First-principles data

Zr2Sn (Pnma), (001) facet, 4.6 Å film / r2SCAN meta-GGA / mean distance to the closest neighbouring atom: 2.933 Å / film thickness (nucleus to nucleus): 3.554 Å / shortest interatomic contact: 2.861 Å
SrScP (P4/nmm), (100) facet, 16.6 Å film / HSE03 / density of states within about 0.2 eV of the Fermi energy: 0.642 states/eV per atom
ZrNbMo (Imma) / r2SCAN meta-GGA / formation enthalpy: -0.08 eV/atom
Sb4Te3 (R-3m), Mn substituting for Sb (6-fold site), 1 in 28 / SevenNet-l3i5 (machine-learned potential) / substitution energy: 0.05 eV
AuAg2 (I41/amd) / DFT-LDA / density of states within about 0.4 eV of the Fermi energy: 0.294 states/eV per atom
Ta3TiC3Si (Cm), neutral point defect Ti_{Ta} (site 3 of 3), 24-atom cell / HSE06 hybrid DFT / density of states within about 0.4 eV of the Fermi energy: 0.248 states/eV per atom
KMoPO5Cl (P4/nmm) / HISS / calculated E_gap: 3.62 eV
Sc5NiAg4 (P4/mmm) / DFT (PBEsol) / formation enthalpy: -0.33 eV/atom